## tetragonal AlNi6Pt in P4/mmm
PET-OMat-S (machine-learned potential) results
isotropic shear modulus μ (Hill approximation): 83.08 GPa
E_Hill: 218.2 GPa
elastic stiffness constant C11: 260.2 GPa
elastic stiffness constant C12: 159.8 GPa
elastic stiffness constant C13: 163.4 GPa
elastic stiffness constant C33: 259.1 GPa

## rhombohedral AlGaSe3 in R32
LDA results
isotropic shear modulus μ (Hill approximation): 33.99 GPa
E_Hill: 89.29 GPa
elastic stiffness constant C11: 133.7 GPa
elastic stiffness constant C12: 62.62 GPa
elastic stiffness constant C13: 47.00 GPa
elastic stiffness constant C33: 138.0 GPa

## trigonal CN2Ta2W in P3m1
SevenNet-l3i5 (machine-learned potential) results
isotropic shear modulus μ (Hill approximation): 160.0 GPa
E_Hill: 415.2 GPa
elastic stiffness constant C11: 533.7 GPa
elastic stiffness constant C12: 245.2 GPa
elastic stiffness constant C13: 212.8 GPa
elastic stiffness constant C33: 675.2 GPa

## TlVC2 in R3m
PET-OMat-S (machine-learned potential) results
isotropic shear modulus μ (Hill approximation): 43.50 GPa
E_Hill: 115.7 GPa
elastic stiffness constant C11: 182.8 GPa
elastic stiffness constant C12: 111.3 GPa
elastic stiffness constant C13: 56.02 GPa
elastic stiffness constant C33: 212.1 GPa